r2SCAN+rVV10 predicts that the etch step *Ru + *Br → RuBr(g) (the Ru is an adatom, and takes Br from the terrace) on RuAl(110) with 1.0 Br per nm² on its terrace (1.00 nm² slab cell) (remark: r2SCAN+rVV10's magnetism here may be an artefact) has a QTAIM charge of the reacting Br atom in the transition state of -0.52 e.